DFT results

Formula	Case	Theory	Remark	p-type Schottky barrier with polarisation pointing towards the interface [eV]
shorted FeCAP made of (001)-oriented Pca21 HfO2 and Pd(111) electrodes	single-domain film of 8 cation layers, sharp interfaces, fcc Pd electrodes strained to the film lattice, P relative to cubic fluorite	spin-polarized r2SCAN+rVV10 on geometries relaxed without spin	the same calculation in HSE06 missed its lab check; the electrode is strained by up to 5.3%; an electrode reconstructed	1.54